Simulation summary

| compound | symmetry | system | theory | calculated band gap [eV] |
|---|---|---|---|---|
| In3Mg4(1 1 0) | #71 | 7.8-Å-thick slab | r2SCAN | 0.00 |
| CoF6Sn(10-10) | #148 | 6.0-Å-thick slab | HSE12 | 4.70 |
| Ge3Te4 | R-3m | sheet, 2 layers | HSE06 | 0.00 |
| CsRbBr2F2 | I4mm | - | HSE06 | 3.80 |